We ran HSE06 hybrid DFT on PdPtF6 [R-3, #148] and found that its Eg^HSE06 is 3.16 eV.
We ran HSE06 hybrid DFT on A-site-ordered perovskite BaLaCo2O6 [P4/mmm] and found that its Eg^HSE06 is 0.00 eV.
When La2CoMnO6 [Pmma] is calculated with HSE06 hybrid DFT, the Eg^HSE06 is 0.00 eV.
When CaMn4O8 [Cm, #8] is calculated with HSE06 hybrid DFT, the Eg^HSE06 is 2.60 eV.
We ran HSE06 hybrid DFT on Fe2In2Cr7S16 [R3m, #160] and found that its Eg^HSE06 is 1.04 eV.
When CrVMoO6 [P42nm] is calculated with HSE06 hybrid DFT, the Eg^HSE06 is 0.62 eV.
We ran HSE06 hybrid DFT on LiCo3Ge2O8 [C2/c, #15] and found that its Eg^HSE06 is 1.53 eV.
We ran HSE06 hybrid DFT on Cs3Co2O5 [P21/m, #11] and found that its Eg^HSE06 is 2.59 eV.
When FeS2O7 [C2] is calculated with HSE06 hybrid DFT, the Eg^HSE06 is 4.21 eV.
We ran HSE06 hybrid DFT on SrB2O4 [Pbcn, #60] and found that its Eg^HSE06 is 6.83 eV.
We ran HSE06 hybrid DFT on Na2OsTaO6 [P21/c, #14] and found that its Eg^HSE06 is 1.07 eV.
We ran HSE06 hybrid DFT on MnSe2 [Pnnm] and found that its Eg^HSE06 is 0.57 eV.
When CoO2 [Pbcn, #60] is calculated with HSE06 hybrid DFT, the Eg^HSE06 is 0.11 eV.
When Al3CrO6 [R3] is calculated with HSE06 hybrid DFT, the Eg^HSE06 is 5.62 eV.
When Fe3O4 [I41/amd] is calculated with HSE06 hybrid DFT, the Eg^HSE06 is 0.65 eV.
We ran HSE06 hybrid DFT on Ca3In2As4 [Pnnm] and found that its Eg^HSE06 is 0.86 eV.
When Rb3NiO2(O2)2 [P-1, #2] is calculated with HSE06 hybrid DFT, the Eg^HSE06 is 2.26 eV.
When Fe3O3(OH)2 [P21/m, #11] is calculated with HSE06 hybrid DFT, the Eg^HSE06 is 1.29 eV.
We ran HSE06 hybrid DFT on MnFeSiN3 [Cc] and found that its Eg^HSE06 is 2.28 eV.
When Sr2FeO4 [Cmce, #64] is calculated with HSE06 hybrid DFT, the Eg^HSE06 is 1.20 eV.
When RbMn3O6 [C2/m, #12] is calculated with HSE06 hybrid DFT, the Eg^HSE06 is 2.63 eV.
When TiTaO4 [Cmmm, #65] is calculated with HSE06 hybrid DFT, the Eg^HSE06 is 0.00 eV.
When BeFeF5 [Cmc21, #36] is calculated with HSE06 hybrid DFT, the Eg^HSE06 is 5.66 eV.
We ran HSE06 hybrid DFT on Cs3V7O16 [R3m, #160] and found that its Eg^HSE06 is 1.14 eV.